Simulation summary

Calculations on the V_N–B_N pair in h-BN (space group P63/mmc, #194) (at the measured lattice, charge +1, atom: B with 2 N at 1.37 to 1.38 Å, 1.6 Å from the defect) with r²SCAN ΔSCF (remark: such values missed their lab check, which had only other elements) yield a B 1s BE shift vs. pristine crystal of 1.94 eV, a B 1s initial-state CLS vs. defect-free bulk of 2.92 eV and a final-state contribution to the B 1s core-level shift relative to the perfect crystal of -0.98 eV.
With ωB97X-D3(BJ), we obtain for the gas-phase protolysis Ti(CH3CH(CH3)O)4 + CH3OH → Ti(CH3CH(CH3)O)3(CH3O) + CH3CH(CH3)OH an entropy of reaction at 298 K and 1 bar of 23.9 J/(mol K) and a ΣZPE(products) − ΣZPE(reactants) of 0.2 kJ/mol.
Calculations on the reaction TaBr5(g) + 4/3 (CH3)2NNH2(g) → TaN(s) + CH3NCH2(g) + 2/3 HCN(g) + 5 HBr(g) with optB88-vdW//rev-vdW-DF2 (remark: this method missed its lab check, putting depositions too far uphill) yield an electronic contribution to the reaction energy of 3.00 eV, a Gibbs free energy of reaction at 200 °C and 1 bar partial pressure of each gas of -0.57 eV, a Gibbs free energy of reaction at 300 °C and 1 bar partial pressure of each gas of -1.17 eV and a Gibbs free energy of reaction at 400 °C and 1 bar partial pressure of each gas of -1.76 eV.
With rev-vdW-DF2, we obtain for the CHOH adsorbate on Ir(111) with an existing adlayer of 1.9 C5H4Me per nm² (1.61 nm² cell) (remark: this method missed its lab check on clean surfaces) a formation energy referenced to gas-phase CH4, H2O and H2 of 1.10 eV.
With RPBE, we obtain for diffusion of C on interstitial sites along the (110) twin boundary in NiSi of MnP type (remark: not checked against measurements) a defect segregation energy with respect to bulk NiSi (negative = bound) of -0.67 eV.
With DFT-LDA, we obtain for polar orthorhombic ZrO2 (space group Pca2₁) ((101) film at -2% biaxial strain, uniform polarization reversal with oxygen crossing the cation planes, through Pbcm) (remark: the same calculation in r2SCAN+rVV10 missed its lab check; real films switch at far lower fields) an ideal coercive field from the steepest point of the switching energy profile, forward of 12.5 MV/cm and an intrinsic Ec from the steepest slope of the path (backward) of 12.6 MV/cm.
With DD-PBE0, we obtain for the F_O defect in a-Ga-Zn-O (Ga/Zn = 1/1) (at an O site originally bonded to Ga at 1.84 Å, Ga at 1.89 Å, Zn at 1.91 Å) (remark: a learned potential made the glass; not checked against measurements; one site in one model; includes a lasting rearrangement of the glass) a Fermi level, counted upwards from the conduction band minimum, at which the ion takes two electrons and parts into a neutral O vacancy and a distant ion (charge +1) of -0.44 eV.
With optB88-vdW//rev-vdW-DF2, we obtain for boron-assisted abstraction RhCl(PF3)2* + B* → Rh(PF3)2* + BCl* on Rh(111) precovered with 23.5 B per nm² (1.57 nm² cell) (remark: the same calculation in rev-vdW-DF2 missed its lab check on clean surfaces' barriers; the surface itself rearranges; a bond is so stretched that an adsorbate may be little more than its pieces; the layer rearranges into a higher form than its reference, and a lower one may exist; it may split as it lands; the layer has a lower arrangement that the search missed; the barrier may be far too high, as the path may not begin at the reactant's lowest pose; the search may have missed a lower arrangement of the layer) an activation energy Ea (reference: reactants adsorbed separately) of 1.44 eV.